DFT results

At the r2SCAN+U level, NiMnCr2O6 in R3 shows an in-plane (ab) hole effective mass of 8.2 m₀ and an effective mass of holes in the c direction of 9.8 m₀.
According to r2SCAN meta-GGA, Sc4Pd3 in R-3m has an orbital-resolved DOS at E_F for Sc 3d (eV⁻¹ per Sc atom) of 0.79 and an orbital-resolved DOS at E_F for Pd 4d (eV⁻¹ per Pd atom) of 0.19.